At the r2SCAN level, C migration by the interstitial mechanism in MoN (space group Pnma) (at rest C takes a site of N and pushes that atom out) (remark: not checked against measurements; a lower path may have been missed; reaching this path from the most stable site may cost more) shows an Em in the (100) plane (w/o ZPE) of 3.23 eV and a migration energy Em within the (100) plane including zero-point energy of 3.21 eV.